When Pt$_{2}$Mn$_{2}$Ca (I4/mmm, No. 139) is calculated with r²SCAN, the mass density is 9.25 g cm⁻³, the atomisation energy per atom is 4.71 eV/atom and the DOS at E$_{F}$ is 0.268 per eV per atom.
When LiMgAlH6 (P-31c) is calculated with r²SCAN, the mass density is 1.36 g cm⁻³, the formation energy with respect to competing phases is 10 meV per atom and the atomisation energy per atom is 2.56 eV/atom.